Ba2ReMnH6 in Fm-3m was studied in DFT (r2SCAN), where its largest atomic moment equals 4.14 μB, its magnetisation equals 0.00 T and its lead of parallel spins over the best other order equals -67 meV per magnetic atom.
Within r2SCAN+U+rVV10, WMnCdI7 in C2/m, No. 12 (remark: the magnetic order is undecided) is found to have a largest atomic moment of 4.61 μB, a magnetisation of 0.00 T and a lead of parallel spins over the best other order of -79 meV per magnetic atom.
Within DFT (r2SCAN), Pd2NiTh3 in Cmcm, No. 63 (remark: the magnetic order is undecided) is found to have a largest atomic moment of 0.06 μB, a magnetisation of 0.04 T, a size of the spin polarisation at Fermi level of 16 % and a lead of parallel spins over the best other order of 1 meV per magnetic atom.
Ta3UYbGe4 in P2_1, No. 4 was studied in DFT (r2SCAN), where its largest atomic moment equals 2.10 μB, its magnetisation equals 0.00 T, its size of the spin polarisation at Fermi level equals 0.0 % and its lead of parallel spins over the best other order equals -12 meV per magnetic atom.
Within DFT-PBE, UHS in P6_3/mmc, No. 194 is found to have a largest atomic moment of 1.51 μB, a magnetisation of 0.00 T, a size of the spin polarisation at Fermi level of 0.0 % and a lead of parallel spins over the best other order of -65 meV per magnetic atom.
NbSrS2 in R-3m, No. 166 was studied in DFT (r2SCAN), where its largest atomic moment equals 1.85 μB and its magnetisation equals 0.39 T.
Within DFT (r2SCAN), BaFeC2O6 in R-3, No. 148 is found to have a largest atomic moment of 3.44 μB, a magnetisation of 0.00 T and a lead of parallel spins over the best other order of -16 meV per magnetic atom.
Within DFT-PBE, Pt3RuMn4 in I4/mmm, No. 139 is found to have a largest atomic moment of 3.37 μB, a magnetisation of 0.00 T, a size of the spin polarisation at Fermi level of 0.0 % and a lead of parallel spins over the best other order of -302 meV per magnetic atom.
ordered Zr0.5Ti1.5BeB in Pmm2, No. 25 was studied in DFT (r2SCAN), where its largest atomic moment equals 0.40 μB, its magnetisation equals 0.00 T and its size of the spin polarisation at Fermi level equals 11 %.
Ir6Ce2B3 in Pmm2, No. 25 was studied in DFT-PBE, where its largest atomic moment equals 0.52 μB, its magnetisation equals 0.09 T, its size of the spin polarisation at Fermi level equals 29 % and its lead of parallel spins over the best other order equals 2 meV per magnetic atom.
Pt2MnK2 in Ibam, No. 72 was studied in DFT (r2SCAN), where its largest atomic moment equals 3.88 μB, its magnetisation equals 0.00 T and its lead of parallel spins over the best other order equals -46.2 meV per magnetic atom.
Within DFT-PBE, RhFe3 in Pm-3n, No. 223 is found to have a largest atomic moment of 2.73 μB, a magnetisation of 2.02 T, a size of the spin polarisation at Fermi level of 11 % and a lead of parallel spins over the best other order of 80 meV per magnetic atom. Experimentally, Fe0.75Rh0.25 (alloy) has a saturation moment per atom of 2.39 μB (0 K).
OsGaPb2O6 in C2/m, No. 12 was studied in DFT (r2SCAN), where its largest atomic moment equals 1.30 μB, its magnetisation equals 0.00 T and its lead of parallel spins over the best other order equals -55 meV per magnetic atom.
FeCrAs2 in P2_1/m, No. 11 was studied in DFT (r2SCAN), where its largest atomic moment equals 2.83 μB, its magnetisation equals 0.00 T, its size of the spin polarisation at Fermi level equals 0.0 % and its lead of parallel spins over the best other order equals -8 meV per magnetic atom.
EuMg(CO3)2 in R-3 was studied in DFT (r2SCAN) (remark: the magnetic order is undecided), where its largest atomic moment equals 6.79 μB, its magnetisation equals 0.71 T and its lead of parallel spins over the best other order equals 0.0 meV per magnetic atom.
Ni2MnO4 in Imma was studied in r2SCAN+U (remark: the magnetic order is undecided), where its largest atomic moment equals 2.64 μB, its magnetisation equals 0.16 T and its lead of parallel spins over the best other order equals -48 meV per magnetic atom.